[MACE-MPA-0 (machine-learned potential)] MnBi2Te4 (space group P-1), neutral Bi vacancy (7-fold site), 28-atom cell, from the pure elements (remark: not the ground state): E_f = 0.7 eV
[HSE06] IrGe₂ (iridium germanide) (space group No. 12), neutral Ir_{Ge} (5-fold site), 36-atom host supercell, Ge-rich regime (remark: doubtful: it includes the strain energy of another functional's geometry): E_f = 2.7 eV